Simulation summary

α-aluminum oxide (space group R-3c), Cl_O-Ga_Al complex, charge +1, atom: Ga with 5 O at 1.82 to 2.16 Å and 1 Cl at 2.30 Å, part of the defect
functional: HSE06 ΔSCF on r2SCAN geometries
remark: such values missed their lab check, which had only other elements
Ga 2p core-level shift with respect to Ga_Al in the 0 charge state: 0.74 eV

amorphous SiO2 on an amorphous InGaZnO4 substrate, Ga atom (bonded to 4 O at 1.81 to 1.91 Å; 3.8 Å from the defect's centre; 2.8 Å into the amorphous InGaZnO4 from the interface) at interstitial O (charge +2; 6.2 Å into the amorphous InGaZnO4 from the interface) in a stack
functional: r2SCAN ΔSCF on HSE06 geometries
remark: atoms' shifts narrowly missed their lab check; one small model of the interface; includes a wider rearrangement of the stack; an unsure alignment; atoms move off their sites
ΔEB(Ga 2p) referenced to the average line position inside the a-InGaZnO4 layer without the defect: 0.24 eV

β-gallium(III) oxide, Ca_Ga-Cl_O complex, charge 0, on the Ga site with 6 O at 1.94 to 2.07 Å and the O site with 3 Ga at 1.84 to 1.94 Å, atom: Ga with 3 O at 1.80 to 1.82 Å and 1 Cl at 2.24 Å, 2.2 Å from the defect
functional: HSE06 ΔSCF on r2SCAN geometries
remark: such values missed their lab check, which had only other elements
Ga 2p binding energy shift with respect to the corresponding site in the pristine bulk: 0.72 eV
Ga 2p binding energy minus its site-averaged value in the defect-free lattice: 0.76 eV

amorphous In-Ga oxide (In:Ga = 1:2), nearest metal to an H on metal at an O vacancy holding two H (charge 0)
functional: LAK ΔSCF on r2SCAN geometries
remark: not checked against measurements; a learned potential made the glass; some sites include a lasting rearrangement of the glass
Ga 2p BE shift vs. the defect-free film's Ga mean (average of 15 Ga sites): -0.21 eV
Ga 2p CLS (min. of 15 Ga sites, site BE minus average Ga BE in the defect-free film): -0.74 eV
Ga 2p chemical shift with respect to the average Ga 2p binding energy in the defect-free film, highest of 15 sites where that atom is gallium: 0.06 eV
1σ spread of the Ga 2p core-level binding-energy shift over 15 sites where that atom is Ga: 0.21 eV
Ga 2p core-level shift (CLS) from the mean Ga 2p binding energy of the defect-free film, averaged over the 6 sites with 3 O and 1 H nearest neighbours: -0.16 eV
Ga 2p core-level shift (CLS) from the mean Ga 2p binding energy of the defect-free film, averaged over the 9 sites with 4 O and 1 H nearest neighbours: -0.25 eV

amorphous gallium-zinc oxide (5:1 Ga:Zn), Ga atom (with a share of the trapped electrons; neighbours O at 1.85, 1.90 and 1.92 Å; nearest metal Ga at 2.45 Å; 1.62 Å from the defect) at an O vacancy with one H 2.1 Å away (charge -1; as H on metal; the missing O was bonded to 3 Ga; the metals nearest to the vacant site are Ga at 1.5 Å, Ga at 1.6 Å, Ga at 2.1 Å, Ga at 3.2 Å and Zn at 3.3 Å)
functional: r2SCAN ΔSCF
remark: not checked against measurements; a learned potential made the glass; metals trap two of the electrons; without the cell's charged background, about 0.2 eV higher per unit of positive charge
Ga 2p core-level binding energy shift relative to the Ga average in the defect-free film: -0.41 eV

SiO2/GaN(1-100), Ga atom (bonded to 1 O at 1.87 Å and 3 N at 1.92 to 2.07 Å; 2.8 Å from the defect's centre; 1.6 Å into the GaN from the interface) at an N vacancy with added 2 H (charge 0; spin moment 1 μB; 0.3 Å into the amorphous SiO2 from the interface) in a stack
functional: PBEsol ΔSCF on HSE06 geometries
remark: atoms' shifts narrowly missed their lab check; one small model of the interface; the mean of any spin-split line; atoms move off their sites; a lower structure may be missing
ΔBE(Ga 2p) vs. the interior average of defect-free GaN: 0.53 eV

amorphous In-Ga oxide (In:Ga = 1:5), Ga atom (with a share of the trapped electrons; neighbours O at 1.89, 1.92 and 1.92 Å; H at 2.13 Å; nearest metal Ga at 2.39 Å; 1.44 Å from the defect) at an O vacancy holding one H (charge -1; as H on metal; the missing O was bonded to 1 In and 2 Ga; nearest metals Ga at 1.4 Å, Ga at 1.6 Å, In at 2.4 Å, Ga at 2.9 Å and Ga at 3.4 Å)
functional: r2SCAN ΔSCF
remark: not checked against measurements; a learned potential made the glass; metals trap two of the electrons, and in HSE06 such forms are almost never as stable as charge +1; without the cell's charged background, about 0.2 eV higher per unit of positive charge
Ga 2p core-level binding energy shift relative to the Ga average in the defect-free film: -0.60 eV

pseudomorphic Al0.25Ga0.75N on GaN(0001), Ga atom (bonded to 3 N at 1.86 to 1.87 Å; 2.4 Å from the defect's centre; 4.3 Å into the GaN from the interface at the N face (000-1) of GaN) at an N vacancy (charge +3; 3.6 Å into the GaN from the interface at the N face (000-1) of GaN) in a stack
functional: r2SCAN ΔSCF on HSE06 geometries
remark: atoms' shifts narrowly missed their lab check; one small model of the interface; the alloy is an ordered stand-in
ΔBE(Ga 2p) vs. the interior average of defect-free GaN: 1.75 eV

amorphous gallium-zinc oxide (2:1 Ga:Zn), Ga atom (with a share of the trapped electrons; neighbours O at 1.87, 1.89 and 1.91 Å; nearest metal Ga at 2.42 Å; 1.74 Å from the defect) at an O vacancy holding one H (charge -1; as H on metal; the missing O was bonded to 3 Ga; nearest metals Ga at 1.5 Å, Ga at 1.7 Å, Ga at 2.1 Å, Zn at 3.6 Å and Ga at 3.6 Å)
functional: HSE06 ΔSCF on r2SCAN geometries
remark: not checked against measurements; a learned potential made the glass; metals trap two of the electrons; without the cell's charged background, about 0.2 eV higher per unit of positive charge
Ga 2p core-level binding energy shift relative to the Ga average in the defect-free film: -0.84 eV

amorphous gallium-zinc oxide (1:5 Ga:Zn), Ga atom (with a share of the trapped electrons; neighbours O at 1.87, 1.90 and 1.94 Å; nearest metal Ga at 2.51 Å; 1.76 Å from the defect) at an O vacancy (charge 0; the missing O was bonded to 2 Ga and 1 Zn; nearest metals Ga at 1.6 Å, Ga at 1.8 Å, Zn at 2.5 Å, Zn at 3.0 Å and Zn at 3.4 Å)
functional: r2SCAN ΔSCF
remark: not checked against measurements; a learned potential made the glass
Ga 2p core-level binding energy shift relative to the Ga average in the defect-free film: -0.24 eV

amorphous mixed oxide of indium, gallium and zinc in the atomic proportions 3:1:2, Ga atom (with a share of the trapped electrons; neighbours O at 1.91, 1.91 and 1.93 Å; nearest metal Zn at 2.42 Å; 1.98 Å from the defect) at an O vacancy holding one H (charge -1; as H on metal; the missing O was bonded to 1 In, 1 Ga and 2 Zn; nearest metals Ga at 2.0 Å, Zn at 2.1 Å, Zn at 2.1 Å, In at 2.5 Å and Ga at 3.3 Å)
functional: r2SCAN ΔSCF
remark: not checked against measurements; a learned potential made the glass; it may ionize in a larger cell; metals trap two of the electrons, and in HSE06 such forms are almost never as stable as charge +1; without the cell's charged background, about 0.2 eV higher per unit of positive charge
Ga 2p core-level binding energy shift relative to the Ga average in the defect-free film: -0.62 eV

amorphous mixed oxide of indium, gallium and zinc in the atomic proportions 2:3:1, Ga atom (neighbours O at 1.85, 1.86, 1.93 and 1.94 Å; H at 1.87 Å; nearest metal Zn at 2.86 Å; 1.87 Å from the defect) at interstitial H (charge -1; as H on metal; nearest metals Ga at 1.9 Å, In at 1.9 Å, Ga at 3.0 Å, Ga at 3.2 Å and Ga at 3.3 Å)
functional: HSE06 ΔSCF on r2SCAN geometries
remark: not checked against measurements; a learned potential made the glass; usually not the lowest form at this charge; without the cell's charged background, about 0.2 eV higher per unit of positive charge
Ga 2p core-level binding energy shift relative to the Ga average in the defect-free film: -0.09 eV